Computed values

Task: estimate the harmonic transition-state theory on RPBE//rev-vdW-DF2 result for the decomposition of surface-bound Al(C2H5)3 to surface-bound Al(C2H5)2 and C2H5 on aluminum-terminated Ni2Al3(10-11) (remark: no saddle, as the path falls straight to the products; a reactant or product has no intact minimum).
Answer: log10 of the reverse rate constant in s⁻¹ at 300 °C, per site at unit coverages 5.8

Q: What does PBEsol on rescaled r2SCAN geometries give for the substitutional-interstitial Ru-O pair (Ru on the Mo site) in molybdenum in #229 (supercell: 108 sites, separation: 2.75 Å, shared host neighbors: none, Mo neighbors of O: 5) (remark: not checked against measurements; the interaction reaches far, so further shells and periodic images may matter)?
A: The pair binding energy (positive when binding is favorable) is 0.192 eV.

Q: What does ωB97M-V//ωB97X-D3(BJ) give for gaseous VCl3(OSiMe3) (name: trichloro(trimethylsiloxo)vanadium)?
A: The E(cation, optimized) − E(cation, neutral geometry) is -0.54 eV and the energy change of the anion on relaxation from the neutral geometry is -0.72 eV.

Task: estimate the optB88-vdW//rev-vdW-DF2 result for an adlayer of hfac on Al/Cu-terminated η2-CuAl(001) (axes b < c < a) (1.48 nm² cell, hfac: hexafluoroacetylacetonate) (remark: not checked against measurements).
Answer: coverage-dependent average formation energy per adsorbate, θ = 2.7 nm⁻², relative to H2O, CH4, HF and H2 in the gas phase 6.65 eV